Within r2SCAN+rVV10, ZnEu2Na in #123 is found to have an elongation of the equilibrium morphology of 1, a flatness of the Wulff polyhedron of 1.54, a largest {hkl} Wulff area fraction of 34 %, a Wulff-averaged surface energy of 0.554 J/m^2, an E_form (5 nm NP) of 0.038 eV atom⁻¹ and an equilibrium crystal shape (ECS) sphericity Ψ of 0.90. Within r2SCAN+rVV10, AgTmTe2 in #156 is found to have a volume per atom of 31 A^3/atom. Within r2SCAN+rVV10, SnPb7Te8 in #225 is found to have a formation enthalpy of -0.5 eV atom⁻¹. Within r2SCAN, against HSE06's band edges, a Ca-for-Y substitution in Mo4Y2O15 in #14 is found to have an acceptor ionization energy of 1.25 eV and a deepest defect energy level (above the VBM or below the CBM, whichever is closer) of 1.25 eV. Y2Ba3F12 in #127 was studied in HSE06, where its calculated E_gap equals 9.4 eV. Within r2SCAN+rVV10, Ba5P2O2 in Ima2 is found to have a D_calc of 4.68 g/cm³, a decomposition energy (negative if stable) of 20 meV atom⁻¹ and a cohesive energy of the solid of 4.60 eV atom⁻¹. Within HSE06, Yb3Al5O12 in Ia-3d is found to have a calculated E_gap of 5.1 eV. the SnAlPd(111) surface in #216 was studied in r²SCAN, where its surface formation energy equals 1.0 J/m^2. CdMg2O3 in #36 was studied in HSE06 with spin-orbit coupling where it matters, at 300 K, where its electron density-of-states effective mass (HSE06) equals 0.34 m0. the CsCl-type CoSc(100) surface (non-spin-polarized) was studied in r²SCAN, where its surface formation energy equals 2.3 J/m^2. Within r²SCAN, a neutral Se vacancy in ErTl3Se3 in #148 (remark: 4f moments left out) is found to have a total magnetic moment change ΔM upon vacancy formation of 0.00 Bohr magnetons. Within r²SCAN, molybdite (MoO3) is found to have a D_calc of 4.60 g/cm³ and a cohesive energy of the solid of 5.58 eV atom⁻¹. Measurements on it find a density of 4.7 g/cm³ (given as relative density) and a cohesive energy of 5.5367 eV per atom (rhombic, 0 K). SnAl2O4 in #40 was studied in HSE06, where its net spin moment equals 0.0 μB per atom. Within the study of a defect (r2SCAN, against HSE06's band edges, with one trapped carrier's self-interaction removed), Li on Cd's site in Cd5OS4 in I-4m2 is found to have a mid-gap defect formation energy in the most favourable chemical-potential limit of 1.50 eV and an E_form (lowest-energy defect site, midgap EF, growth conditions favouring the defect) of 1.50 eV. BeGeAs2 in I-42d was studied in HSE06, where its net spin moment equals 0.0 μB per atom. Within r²SCAN, Cu2RhO5 in C2/c is found to have a net spin moment of 0.0 μB per atom. Within r2SCAN+U, VCr3O6 in #146 is found to have a formation enthalpy of -2.4 eV atom⁻¹. Within r2SCAN+rVV10, a neutral Te vacancy in CuGeAsTe in R3m is found to have a total magnetic moment change ΔM upon vacancy formation of 0.00 Bohr magnetons. Within HSE06 with spin-orbit coupling, Sb3AsS6 in #26 is found to have a calculated E_gap of 1.4 eV. Within r2SCAN+rVV10, GdSb in #225 is found to have a formation enthalpy of -1.4 eV atom⁻¹. In the lab, it shows a formation enthalpy of -65.5 kcal/mol (NaCl type). TaMgLaSrO6 in #4 was studied in r²SCAN, where its modulus of elasticity in shear equals 84 GPa and its tensile modulus equals 212 GPa. Nb2Se2S in #11 was studied in r2SCAN+D4, where its modulus of elasticity in shear equals 46 GPa and its tensile modulus equals 117 GPa. RhSc16Ca7Se32 in #12 was studied in r²SCAN, where its formation enthalpy equals -2.0 eV atom⁻¹. SrTi(BO3)2 in R-3 (ion: Li, by: interstitial, directions: 1) was studied in a search for hops corrected in HSE06 (with a learned potential, which alone relaxed some or all structures), where its HSE06 diffusion barrier for interstitial lithium along the most favourable path equals 0.68 eV. Within r2SCAN+U, V7Ba8O22 in #12 is found to have a D_calc of 5.42 g/cm³ and a decomposition energy (negative if stable) of 0 meV atom⁻¹. Within r²SCAN, a neutral Ag vacancy in CuAgSe2 in #14 (μ_Ag at the Ag-rich limit) is found to have a formation energy E_f of -0.3 eV. Within r²SCAN, the Sr2Li3Ge5(130) surface in #72 is found to have a surface formation energy of 0.6 J/m^2. Within TASK, TiLu2O5 in #63 is found to have a calculated E_gap of 3.7 eV. The (031) surface of Pb4Zr3TiO12 in Pm was studied in r²SCAN, where its surface formation energy equals 1.0 J/m^2. Ga3Ni2La3 in #12 was studied in r²SCAN, where its net spin moment equals 0.0 μB per atom. AgRh3Mg4 in #166 was studied in r2SCAN+rVV10, where its volume per atom equals 15 A^3/atom. Within r²SCAN, GaAl4Sb5 in Imm2 is found to have a bulk modulus B of 55 GPa.